DFT results

OH-terminated amorphous SiO$_{2}$ (4.1 OH nm⁻²), band of the N-C stretch of CH3 bonded to N (mixed with the N-C stretch of CH2 bonded to C and N; one mode per cell) at the reacting site after the step O-H* + (O)2Hf(NEtMe)2* → (O)3Hf(NEtMe)* + HNEtMe (earlier: Hf(NEtMe)4 binds at O-H and loses NEtMe as HNEtMe, then the grafted group loses NEtMe as HNEtMe to another O-H), 1.5 nm² surface cell / r2SCAN+rVV10 (remark: not checked against measurements; one small patch, and a learned potential made the glass; the product may have lower forms) / infrared intensity (per cell, field normal to the surface): 0.1 km/mol